r2SCAN run on TiZrMg2N4 in P2/m, No. 10 finished: hole effective mass at 3 degrees from the crystallographic c direction = 0.37 m_e, mh* along b = 0.56 m_e, effective hole mass along a direction tilted 3° from the normal to the b–c plane = 1.9 m_e